Q: What does HSE06+BSE give for wurtzite BeS (P63mc) (at 3 GPa)?
A: The E_b^exc of the direct-exciton ground state is 0.427 eV and the 589 nm refractive index with excitonic contributions included is 2.495.

Task: estimate the HSE06+BSE result for NaAuI2 (P63/mmc).
Answer: E_b^exc of the direct-exciton ground state 0.732 eV and 589 nm refractive index with excitonic contributions included 2.170

Q: What does HSE06+BSE give for LiInSi2O6 (C222)?
A: The E_b^exc of the direct-exciton ground state is 1.425 eV, the first bright exciton energy E_X is 4.275 eV and the 589 nm refractive index with excitonic contributions included is 1.707.

Q: What does HSE06+BSE give for K2CaH3F (Immm) (+1% biaxial strain in the (001) plane, other dimensions held)?
A: The E_b^exc of the direct-exciton ground state is 1.192 eV, the first bright exciton energy E_X is 3.308 eV and the 589 nm refractive index with excitonic contributions included is 1.877.

Q: What does G0W0+BSE give for CsAg2F3 (Immm)?
A: The E_b^exc of the direct-exciton ground state is 0.947 eV, the first bright exciton energy E_X is 2.890 eV and the 589 nm refractive index with excitonic contributions included is 1.788.

Task: estimate the HSE06+BSE result for BN (P-6m2) (-4.5% uniaxial strain along [1-100]).
Answer: E_b^exc of the direct-exciton ground state 0.662 eV, first bright exciton energy E_X 5.176 eV and 589 nm refractive index with excitonic contributions included 2.171
In the lab, unstrained BN (hBN, P63/mmc) shows an exciton binding energy of 149 meV (single crystal, optical absorption and cathodoluminescence). In the lab, unstrained BN (zincblende, F-43m) shows a refractive index of 2.1 (300 K).

Q: What does HSE06+BSE give for Cs2RbTlCl4 (I4/mmm)?
A: The E_b^exc of the direct-exciton ground state is 1.243 eV, the first bright exciton energy E_X is 3.737 eV and the 589 nm refractive index with excitonic contributions included is 1.871.

Q: What does HSE06+BSE give for Ba2ZrMnO6 (Fm-3m) (remark: not the ground state)?
A: The E_b^exc of the direct-exciton ground state is 1.098 eV.